Computed values

When HfOS (P213) is calculated with MACE-MPA-0 (machine-learned potential), the polycrystalline longitudinal elastic wave velocity vl is 5.130 km s⁻¹, the aggregate shear-wave velocity VS is 2.707 km s⁻¹ and the Debye temperature from elastic wave velocities is 363.1 K. We ran GGA-PBEsol on cubic Al2O3 (aluminum oxide) (No. 206) (at the lattice parameters of Mn2O3) and found that its average nearest-neighbour interatomic distance is 1.956 angstrom and its average of the 6 shortest interatomic distances from the Al site is 2.019 angstrom. When orthorhombic Sr3AlAs3 (strontium aluminum arsenide) (No. 64) ([100] axis strained uniaxially by -4.5%) is calculated with LAK, the hole effective mass mh* harmonically averaged over directions is 0.558 m_0. When PtAuCuAl (Pmmm) (at 9 GPa) is calculated with LDA, the V/N is 13.4 Å³ per atom. When tetragonal Mg2SnSiN4 (No. 82) is calculated with PBE+D3, the conduction-band effective mass is 0.27 m_0. When FeCoSi (P-3m1) is calculated with GGA-PBE, the largest single-site spin moment (m_max) is 2.695 Bohr magnetons. We ran GGA-PBEsol on orthorhombic SnTiO3 (tin titanium oxide) (No. 38) (pressure: 5 GPa) and found that its hole effective mass mh* harmonically averaged over directions is 0.406 m_0. When trigonal In2Ga3AlN6 (indium gallium aluminum nitride) (No. 156) (+1.6% biaxial strain parallel to (11-20)) is calculated with GGA-PBE, the V/N is 13.2 Å³ per atom. When orthorhombic TiV2NbO8 (titanium vanadium niobium oxide) (No. 47) ([100] axis strained uniaxially by +0.8%) is calculated with SevenNet-l3i5 (machine-learned potential), the energy difference ΔE with respect to the unstrained lattice is 0.537 meV/atom and the uniaxial stress (+ tensile, − compressive) is 1.933 GPa. When hcp Al (-0.5% biaxial strain parallel to (0001)) is calculated with EAM (force field) (remark: without LO-TO splitting), the top zone-centre optical mode is 295 cm-1. When trigonal ordered In0.75Ga0.25Se (No. 156) (-3% biaxial strain parallel to (0001)) is calculated with PET-OMat-S+D3(BJ) (machine-learned potential) (remark: without LO-TO splitting), the top zone-centre optical mode is 268 cm-1. When tetragonal MgSnO2 (magnesium tin oxide) (No. 99) is calculated with LDA (remark: doubtful: it includes the strain energy of another functional's geometry), the ΔHf is -2.00 eV atom⁻¹. We ran GGA-PBEsol on trigonal K2NaCl3 (potassium sodium chloride) (No. 164) (-2.4% biaxial strain parallel to (0001)) and found that its calculated direct band gap is 4.876 eV. When a sheet of Sn2GeS6 is calculated with GGA-PBE, the electron affinity is 5.40 eV. When tetragonal CsRbMnCl4 (cesium rubidium manganese chloride) (No. 107) (FM spin arrangement) is calculated with GGA-PBEsol, the largest single-site spin moment (m_max) is 4.467 Bohr magnetons. When tetragonal HfSnO4 (hafnium tin oxide) (No. 115) is calculated with LDA, the calculated band gap is 1.80 eV.